Simulation summary

crystal; space group; system; theory; calculated smallest direct gap [eV]
MgZn₄Se₃Te₂; R3m; +1% (0001) biaxial strain; PBEsol; 0.579